Calculated properties

formula & case & functional & remark & result \\
\hline
amorphous In-Ga-Zn-O (In:Ga:Zn = 5:1:6) & In atom (bonded to 4 O at 1.98 to 2.22 Å), defect-free, melt-quenched sample 3 & DFT-r2SCAN & such values missed their lab check, which had only other elements; a learned potential made the glass & quadrupole coupling C_Q of ¹¹⁵In -461 MHz; field-gradient asymmetry η 0.37 \\
solid Ru(C5F5)(C5H5) (C5F5 has SMILES Fc1c(F)c(F)[c-](F)c1F) & molecular solid, space group: P21/m, formula units per primitive cell: 2, packing: hypothetical, from the Fe analog & rev-vdW-DF2 & - & mean Ru-C bond length 2.175 Å; shortest intermolecular C-C contact 3.29 Å; shortest intermolecular F-H contact 2.52 Å; shortest intermolecular F-C contact 3.11 Å; shortest intermolecular Ru-F contact 3.93 Å \\
amorphous InGaZnO4 & O atom (bonded to 2 In and 2 Ga; 2.44 Å from the defect) at an O vacancy (charge 0; the missing O was bonded to 1 In, 1 Ga and 1 Zn; nearest metals In at 1.8 Å, Zn at 1.9 Å, Ga at 2.3 Å, In at 2.9 Å and In at 3.5 Å) & HSE06 on r2SCAN geometries & such values missed their lab check; a learned potential made the glass & quadrupole coupling C_Q of ¹⁷O 3.61 MHz \\
amorphous In-Ga-Zn-O (In:Ga:Zn = 5:1:3) & In atom (bonded to 5 O; to 6 O without the defect; 3.66 Å from the defect) at interstitial H (charge -1; as H on metal; nearest metals In at 1.8 Å, Ga at 2.0 Å, Ga at 2.6 Å, Zn at 2.8 Å and In at 3.4 Å) & HSE06 on r2SCAN geometries & such values missed their lab check, which had only other elements; a learned potential made the glass; usually not the lowest form at this charge; the sign means little, as η is near 1 & quadrupole coupling C_Q of ¹¹⁵In -176 MHz \\
Ir self-diffusion along the Σ5 (001) twist grain boundary in fcc Ir & - & DFT-r2SCAN & this method missed its lab check & activation energy including any defect formation (along [310]) 2.27 eV; activation energy including any defect formation (along [-130]) 2.27 eV \\
Cu(100) slab, initially bare, with Br surface coverage of 1.0 atoms per square nanometre & 1.01 nm^2 surface supercell & r2SCAN+rVV10 & from a provisional projection & mean Br-Cu ICOHP (added Br bonded to 4 Cu) -0.90 eV; mean Br-Cu bond order ICOBI (added Br bonded to 4 Cu) 0.13 \\
NbO(NH₂)₃(g) dissociating to NbO(NH₂)₂(g) and NH₂(g) & - & B2GP-PLYP-D3(BJ)//ωB97X-D3(BJ) & not checked against measurements; a structure keeps a stray imaginary mode & bond dissociation energy at 0 K 4.05 eV \\
orthorhombic (Pca2_1) Hf₀.₅Zr₀.₅O₂(001) ferroelectric capacitor with W(110) electrodes at zero bias & 8 cation planes thick, ordered alloy, bcc W strained to fit the film, abrupt single-domain model, polarization counted from cubic fluorite, with 1/2 O added and 1/2 H added for each outermost cation at its top interface, polarized away from the top interface, planes counted from the interface that the polarization points away from & r2SCAN+rVV10 & not checked against measurements & out-of-plane polar cation-anion offset in cation plane 7 0.31 Å \\
gaseous Y(OMe)⁺ & doublet, cation of: methoxoyttrium & ωB97X-D3(BJ) & - & Hirshfeld charge on the Y atom 1.12 e; Hirshfeld charge on the methoxo ligand -0.12 e; Hirshfeld spin population on the Y atom 0.98; Hirshfeld spin population on the methoxo ligand 0.02 \\
amorphous In-Ga-Zn-O (In:Ga:Zn = 1:2:1) & H atom (neighbours In at 1.78 Å (which has 4 O); nearest O at 2.58 and 2.73 Å) at interstitial H (charge -1; as H on metal; nearest metals In at 1.8 Å, In at 2.6 Å, In at 3.2 Å, In at 3.4 Å and Ga at 3.4 Å) & DFT-r2SCAN & such values missed their lab check, which had only other elements; a learned potential made the glass; usually not the lowest form at this charge & quadrupole coupling C_Q of ²H 0.048 MHz; field-gradient asymmetry η 0.10 \\
tetragonal HfO₂ in P42/nmc with Al at 6.25% of the cation sites, compensating O vacancies at 1.56% and non-compensating O vacancies at 3.12% of the O sites & fully relaxed, single Hf₃₀Al₂O₆₁ SQS & DFT-PBEsol & the same calculation in r2SCAN+rVV10 missed its lab check; the tetragonal cell is distorted, and is tetragonal only on average & mean static permittivity (at fixed strain) 27.9; lowest principal static permittivity (at fixed strain) 22.0; middle principal static permittivity (at fixed strain) 29.9; highest principal static permittivity (at fixed strain) 31.9 \\
adsorbed O₃ on clean RuAl(110) & coverage 1.00 per nm², reacted: split into 3 × O (on Al and Ru), 2 O-O bonds opened & vdW-DF2 & the same calculation in r2SCAN+rVV10 missed its lab check & reactive adsorption energy from the gas (negative if exothermic) -11.15 eV \\